Calculated properties

- YLa4N5 [I4]: r2SCAN+SOC (remark: The undoped crystal's own electrons and holes change the coefficient by 10 μV/K or more up to 10¹⁹ per cm³ at 600 K and up to 10²⁰ at 900 K, and the second set's often at heavier doping and lower temperature too. Those values, of which some even have their sign reversed, hang on the gap, and on giving electrons and holes the same relaxation time. r2SCAN usually makes a gap too narrow. HSE06 gives these bands a gap of 0.92 eV) undoped electrical conductivity over relaxation time along the a axis at 300 K 0.00041 ×10¹⁸ per Ω m s, undoped electrical conductivity over relaxation time along the a axis at 600 K 0.11 ×10¹⁸ per Ω m s, undoped electrical conductivity over relaxation time along the a axis at 900 K 0.93 ×10¹⁸ per Ω m s, ratio of c-axis electrical conductivity to relaxation time at 300 K without doping 0.00016 ×10¹⁸ per Ω m s, ratio of c-axis electrical conductivity to relaxation time at 600 K without doping 0.044 ×10¹⁸ per Ω m s, ratio of c-axis electrical conductivity to relaxation time at 900 K without doping 0.36 ×10¹⁸ per Ω m s
- praseodymium pentaphosphide [P21/m]: r2SCAN+SOC (remark: The undoped crystal's own electrons and holes change the coefficient by 10 μV/K or more up to 10¹⁸ per cm³ at 300 K, up to 10²⁰ at 600 K and up to 10²⁰ at 900 K, and the second set's often at heavier doping and lower temperature too. Those values, of which some even have their sign reversed, hang on the gap, and on giving electrons and holes the same relaxation time. r2SCAN usually makes a gap too narrow. In the DFT code and without spin-orbit coupling, HSE06 gives these bands a gap of 0.53 eV) intrinsic electrical conductivity divided by the relaxation time at 300 K 0.086 ×10¹⁸ per Ω m s, intrinsic electrical conductivity divided by the relaxation time at 600 K 0.91 ×10¹⁸ per Ω m s, intrinsic electrical conductivity divided by the relaxation time at 900 K 2.6 ×10¹⁸ per Ω m s